* ordered TlSe0.25S0.75 [Fmm2, orthorhombic]: optB86b-vdW (remark: doubtful: it includes the strain energy of another functional's geometry) energy relative to the composition-weighted average of TlSe and TlS in their I4/mcm forms 3.552 meV/atom
* C [R-3m], sheet, 2 layers: rev-vdW-DF2 average nearest-neighbor distance ⟨d_NN⟩ 1.423 Å, thickness between the outermost atoms 3.490 Å, average spacing between adjacent layers 3.490 Å
* TiTaNbC3 [Imm2, orthorhombic]: PBE DOS within ~0.2 eV of E_F 0.323 states/eV per atom
* BN, O substituting for N in a sheet, 1 in 16: PBE total spin magnetic moment of the cell 1 Bohr magnetons, maximum spin magnetic moment on a single atom 0.035 Bohr magnetons